First-principles data

Crystal; Space group; Case; Theory; Remark; Result
cubic Al₆CuRh; No. 225; -; DFT-LDA; -; cell volume per atom 14 Å³ per atom
trigonal Sn₃Pb₃S₄Se₂; No. 156; +2% uniaxial strain along [0001], other dimensions held; PET-OMat-S (machine-learned potential); -; softest optical mode frequency at q = 0 (negative if unstable) 21.94 cm-1
tetragonal Cd₅CoLa; No. 123; on the lattice of LaCoIn5; HSE; doubtful: the cells may be in different spin or electronic states, so their differences needn't come from the stated change; softest optical mode frequency at q = 0 (negative if unstable) -126.9 cm-1
hexagonal Ga₅AuZr₃; No. 189; -; r²SCAN; -; cell volume per atom 18 Å³ per atom